Calculated properties

[r2SCAN] c-indium oxide, Ru substituting for In (RuIn), on the In site with 6 O neighbours at a mean 2.18 Å, net spin 2 μB at charge +1 and 1 μB at charge 0 (remark: one charge would lose its carrier to a band; such energies were too low in their lab check): vertical photoionization energy (electron release from charge 0) = 0.29 eV
[HSE06] 3C-silicon carbide, Rh substituting for Si (RhSi), net spin 1 μB at charge 0 and 2 μB at charge -1 (remark: such energies were too low in their lab check): vertical photoionization energy (electron release from charge -1) = 0.34 eV, vertical emission energy if radiative (hole capture at charge -1) = 1.88 eV
[DD-r2SCAN] α-quartz SiO2 [P3221], F on O's site next to interstitial H, net spin 0 μB at charge +2 and 1 μB at charge +1, in a metastable form at charge +1 (remark: one charge is never the lowest (negative U); the pair isn't bound at some charges; such values missed their lab check): vertical photoionization energy (electron release from charge +1) = 7.26 eV, vertical emission energy if radiative (hole capture at charge +1) = 3.32 eV
[r2SCAN] HfO2 [Pca21], Zr on Hf's site, net spin 0 μB at charge 0 and 1 μB at charge -1 (remark: such energies were too low in their lab check): vertical photoionization energy (electron release from charge -1) = 1.01 eV, vertical emission energy if radiative (hole capture at charge -1) = 3.92 eV
[HSE06] β-Ga2O3 [C2/m], Be on Ga's site, on the Ga site with 4 O neighbours at a mean 1.84 Å, net spin 2 μB at charge +1 and 1 μB at charge 0 (remark: the same atoms are lower as another defect; the host also self-traps holes; such energies were too low in their lab check): vertical photoionization energy (hole release from charge +1) = 1.87 eV
[HISS] boron nitride [#216], Si substituting for B (SiB), net spin 1 μB at charge 0 and 0 μB at charge -1 (remark: one charge is never the lowest (negative U); such values missed their lab check): vertical photoionization energy (electron release from charge -1) = 3.92 eV, vertical emission energy if radiative (hole capture at charge -1) = 2.74 eV
[DD-r2SCAN] HfZrO4 [Pc], Sc on Hf's site, net spin 1 μB at charge 0 and 0 μB at charge -1 (remark: the same atoms are lower as another defect; the host also self-traps holes; such values missed their lab check): vertical photoionization energy (hole release from charge 0) = 2.50 eV
[HISS] cubic yttrium oxide [#206], Cl substituting for O (ClO), net spin 0 μB at charge +1 and 1 μB at charge 0 (remark: such values missed their lab check): vertical photoionization energy (electron release from charge 0) = 2.23 eV